First-principles data

compound  theory  result
oxidative addition of the H<sub>3</sub>SiH<sub>2</sub>Si–OH bond to SiCl(SiH<sub>3</sub>)  MP2 (PySCF)  complex binding energy 72.92 kJ/mol; ΔE‡_ins -47.78 kJ/mol; overall reaction energy -228.72 kJ/mol
oxidative addition of the H<sub>3</sub>Si–PH<sub>2</sub> bond to SnHF  CCSD(T) at the basis limit  complex binding energy 59.52 kJ/mol; ΔE‡_ins 90.73 kJ/mol; overall reaction energy -70.98 kJ/mol
the insertion of Al(CH3) into H3Si-OSiH3  MP2 (Psi4)  complex binding energy 14.03 kJ/mol; ΔE‡_ins 15.97 kJ/mol; overall reaction energy -175.67 kJ/mol
the insertion of Si(OH)(NH2) into H3Ge-NH2  CCSD(T) at the basis limit  complex binding energy 28.73 kJ/mol; ΔE‡_ins 25.24 kJ/mol; overall reaction energy -207.02 kJ/mol
oxidative addition of the H<sub>3</sub>Si–NH<sub>2</sub> bond to SiH<sub>2</sub>  CCSD(T) (Psi4, jul-cc-pV(D+d)Z)  complex binding energy 86.05 kJ/mol; ΔE‡_ins -23.44 kJ/mol; overall reaction energy -200.63 kJ/mol
oxidative addition of the H<sub>3</sub>Si–PH<sub>2</sub> bond to SiH<sub>2</sub>  CCSD(T) at the basis limit  complex binding energy 97.70 kJ/mol; ΔE‡_ins -16.03 kJ/mol; overall reaction energy -226.43 kJ/mol
insertion of Al(CH<sub>3</sub>) into the ClH<sub>2</sub>Si–Cl bond  HSE06 (PySCF)  complex binding energy 8.45 kJ/mol; ΔE‡_ins 10.66 kJ/mol; overall reaction energy -186.93 kJ/mol
insertion of SiHI into the H<sub>3</sub>Si–F bond  r²SCAN (Psi4)  complex binding energy 16.64 kJ/mol; ΔE‡_ins 8.76 kJ/mol